Simulation summary

Q: What does DFT (LDA) give for Ti₄FeS₄ [I4/m] (remark: doubtful: it includes the strain energy of another functional's geometry)?
A: The formation energy is -1.47 eV/atom.

Q: What does DFT-PBEsol give for Sr₂ThLi₂Se₅ [C2/m]?
A: The formation energy is -1.72 eV/atom.

Q: What does RPA@PBEsol give for WMo₂Ni [I4/mmm] (remark: doubtful: it includes the strain energy of another functional's geometry)?
A: The formation energy is 0.23 eV/atom.

Task: estimate the DFT-PBEsol result for beta-Li₃Sb.
Answer: formation energy -0.65 eV/atom

Q: What does DFT-HSE06 give for CuInAl3GaSe8 [R3m]?
A: The formation energy is -0.79 eV/atom.

Q: What does DFT-PBEsol give for NbPt [Amm2]?
A: The formation energy is -0.51 eV/atom.

Q: What does optB86b-vdW give for In₅As₂P₃ [R3m] (remark: doubtful: it includes the strain energy of another functional's geometry)?
A: The formation energy is -0.18 eV/atom.

Task: estimate the mBEEF result for Ti2InAl [I-4m2].
Answer: formation energy -0.29 eV/atom

Q: What does rSCAN give for V4GaGe [P4/mmm] (remark: doubtful: it includes the strain energy of another functional's geometry)?
A: The formation energy is -0.30 eV/atom.

Task: estimate the DFT-HSE06 result for CuAgHgGeSe₃Te [P1].
Answer: formation energy -0.29 eV/atom

Task: estimate the optB86b-vdW result for CsIrO₂ [P3̄m1].
Answer: formation energy -0.89 eV/atom

Task: estimate the DFT-PBEsol result for Ag₅In [P6̄m2].
Answer: formation energy 0.03 eV/atom

Q: What does WC give for Ba₃In₂O₅Se [P4/mmm] (remark: doubtful: it includes the strain energy of another functional's geometry)?
A: The formation energy is -2.10 eV/atom.

Q: What does DFT-r2SCAN give for BaCaTe₂ [P4/mmm]?
A: The formation energy is -1.93 eV/atom.

Task: estimate the DFT-PBEsol result for Ge4SnTe5 [Immm].
Answer: formation energy -0.12 eV/atom

Task: estimate the OFR2 result for MoNi₃ [Pm3̄n].
Answer: formation energy -0.04 eV/atom

Task: estimate the DFT-r2SCAN result for W₂SiC [Imm2].
Answer: formation energy 0.28 eV/atom

Task: estimate the DFT-HSE06 result for Cd2SiSeS3 [P1].
Answer: formation energy -0.72 eV/atom

Q: What does SevenNet-l3i5 (machine-learned potential) give for VFeCoAl [F4̄3m]?
A: The formation energy is -0.45 eV/atom.

Q: What does DFT-HSE06 give for Hf₂NbPt [Fm3̄m] (remark: doubtful: it includes the strain energy of another functional's geometry)?
A: The formation energy is -0.51 eV/atom.

Q: What does DFT-r2SCAN give for MgZn₄S₄Se [R3m]?
A: The formation energy is -1.06 eV/atom.

Task: estimate the RPA@r2SCAN result for InCu [P6₃/mmc].
Answer: formation energy 0.03 eV/atom

Task: estimate the SG4 result for PtCu [P4/nmm].
Answer: formation energy -0.09 eV/atom

Task: estimate the PET-MAD-S 1.6 (machine-learned potential) result for Zr₂Mo₂C₃Si [Imm2].
Answer: formation energy -0.16 eV/atom